| crystal | space group | case | theory | remark | formation energy [eV per atom] |
|---|---|---|---|---|---|
| La3YAu4Ge4 | C2/m | - | PET-OMAD-S (machine-learned potential) | - | -0.91 |
| Ge2S2Se8Sn3 | Cm | nanosheet, 1-layer | DFT (LDA) | doubtful: it includes the strain energy of another functional's geometry | -0.21 |
| MgTaVO6 | Cm | - | mBEEF | - | -2.83 |
| Rb2HfF6 | P-3m1 | - | DFT-PBEsol | - | -3.47 |